Computed values

ωB97X-D3(BJ) predicts that the gas-phase insertion transition state [MoO2Br2···SiHCl]‡ leading to MoO2(SiHBrCl)Br (elementary reaction 2 of 2 in the spin-singlet route) has a Mo-Br internuclear distance for the bond broken in going from reactants to products of 2.98 Å, a Mayer bond order of the reaction's scissile Mo–Br bond of 0.30, a d(Mo–Si) for the bond formed by the reaction of 2.50 Å, a Mo-Si MBO (bond formed on reaction) of 0.87, a d(Si–Br) for the bond formed by the reaction of 2.25 Å and a Si-Br MBO (bond formed on reaction) of 1.00.
ωB97X-D3(BJ) predicts that the pre-reaction complex of the gas-phase protolysis MoO2(NH2)Br + NH3 → MoO2(NH2)2 + HBr (singlet spin state) has a Mo-Br internuclear distance for the bond broken in going from reactants to products of 2.51 Å, a Mayer bond order of the reaction's scissile Mo–Br bond of 0.89, a H-N internuclear distance for the bond broken in going from reactants to products of 1.01 Å, a Mayer bond order of the reaction's scissile H–N bond of 0.97, a d(Mo–N) for the bond formed by the reaction of 2.34 Å and a Mo-N MBO (bond formed on reaction) of 0.38.